According to r²SCAN, Cu2HgSiSTeSe2 (Cm) has a mean distance from Se to its 4 nearest neighbours of 2.477 Å and a mean distance from Te to its 4 nearest neighbours of 2.612 Å. According to r²SCAN, AgTaCl6 (R-3) (external pressure of 1 GPa) has a lowest optical phonon at the zone centre (negative if imaginary) of 51.58 cm⁻¹. At the M08-HX level, NaAg3ZrSe4 (P-43m) ((111) in-plane biaxial strain of -1%) shows a theoretical smallest direct gap of 4.953 eV. According to GGA-PBEsol, ZrPt2Ge3 (Pm) has a theoretical band gap of 0.00 eV.